Simulation summary

Q: What does DFT (r2SCAN) give for monoclinic In3 Pd7 in C2/m?
A: The elastic constant (C44) is 66.7 GPa, the elastic constant (C55) is 38.5 GPa, the elastic constant (C66) is 63.0 GPa, the elastic constant (C15) is 16.0 GPa, the elastic constant (C25) is 9.3 GPa and the elastic constant (C35) is -17.9 GPa.

Task: estimate the r²SCAN+rVV10 result for monoclinic Br4 Ge1 in P2_1/c.
Answer: electron density of states mass 2.5 m_e, effective density of conduction states at 300 K 1e+20 per cm³, distance to the next conduction band 0.00 eV, hole mass 5.6 m_e, hole density of states mass 7.2 m_e and effective density of valence states at 300 K 4.9e+20 per cm³

Task: estimate the DFT (r2SCAN) result for tetragonal F8 K2 Pa1 Tl1 in I-4m2.
Answer: mean Bader basin volume (K) 19.3 Å³, mean Bader basin volume (Tl) 28.2 Å³, mean Bader basin volume (Pa) 14.9 Å³ and mean Bader basin volume (F) 15.6 Å³

Task: estimate the DFT (r2SCAN) result for monoclinic Fe1 Nb2 Ru1 Sb2 in Pm.
Answer: bulk modulus 179 GPa

Task: estimate the DFT (r2SCAN) result for CrIrAl2 in Fm-3m.
Answer: interband ε2 (0.5 eV) 23, interband ε2 (0.75 eV) 19, interband ε2 (1 eV) 18, interband ε2 (1.25 eV) 17, interband ε2 (1.5 eV) 15 and interband ε2 (2 eV) 12

Q: What does DFT (r2SCAN) give for tetragonal Pd2 Pt1 Zn1 in P4/mmm?
A: The resistivity times mean free path along worst axis is 7.20 ×10⁻¹⁶ Ω m².

Q: What does r²SCAN+U+rVV10 give for monoclinic Br8 In1 Mn1 Pb2 in P2/m?
A: The sizes of spin moments (with spin-orbit coupling, Mn) is 4.55 μB and the sizes of spin moments (with spin-orbit coupling, In) is 0.23 μB.

Q: What does DFT (r2SCAN) give for orthorhombic Mo5 Nb6 Pt1 in Immm?
A: The states at the Fermi level per eV per atom of its element (Nb 4d) is 0.32, the states at the Fermi level per eV per atom of its element (Mo 4d) is 0.50 and the states at the Fermi level per eV per atom of its element (Pt 5d) is 0.27.

Q: What does DFT (r2SCAN) give for Y2Ga in Pmmn?
A: The electrons per atom (filled shells, Y 4d) is 2.0, the band centre from the Fermi level (filled shells, Y 4d) is -1.45 eV, the electrons per atom (filled shells, Ga 4s) is 1.2, the band centre from the Fermi level (filled shells, Ga 4s) is -6.16 eV, the electrons per atom (filled shells, Ga 4p) is 2.5 and the band centre from the Fermi level (filled shells, Ga 4p) is -1.63 eV.

Q: What does DFT (r2SCAN) give for cubic Fe1 Ru1 Ta1 Zn1 in F-43m?
A: The mean Bader basin volume (Ta) is 13.7 Å³, the mean Bader basin volume (Fe) is 12.7 Å³, the mean Bader basin volume (Ru) is 17.9 Å³ and the mean Bader basin volume (Zn) is 11.7 Å³.

Task: estimate the r²SCAN+rVV10 result for C34H24Cl2O6 in P-1.
Answer: nearest neighbours (C–H) 1.08 Å, nearest neighbours (C–O) 1.24 Å, nearest neighbours (C–C) 1.37 Å and nearest neighbours (C–Cl) 1.73 Å

Task: estimate the DFT (r2SCAN) result for orthorhombic Ho1 Ni1 Sn1 in Pnma.
Answer: volume 19.9 Å³/atom